Calculated properties

| Compound | Space group | Case | Functional | Result |
|---|---|---|---|---|
| LiCu3Ge2O6 | R-3c | - | r2SCAN | calculated E_g 1.4 eV |
| gallium antimonate | P21/c | temperature: 300 | r2SCAN | lattice thermal conductivity along the most conductive direction at room temperature (BTE, r2SCAN) 25.97 W/mK; average LTC at room temperature excluding isotope scattering, from r2SCAN Boltzmann transport calculations 20.14 W/mK; proportion of heat-carrying phonon scattering due to four-phonon interactions in an r2SCAN BTE calculation at room temperature 4.6 %; MFP below which phonons contribute 50% of κ_lat at room temperature (r²SCAN, BTE) 45.3 nm; κ_lat along the a axis at room temperature from the phonon Boltzmann equation in r2SCAN 18.64 W/mK; lattice thermal conductivity along the b axis at room temperature (BTE, r2SCAN) 16.66 W/mK |
| Be10O7N2 | R3m | - | r2SCAN | average volume per atom 7 A^3/atom |
| AgScHfO4 | Pnma | - | r2SCAN | ρ_calc 7.57 g/cm3; decomposition energy ΔE_d (compound minus competing phases) 101 meV per atom; E_coh 6.47 eV per atom |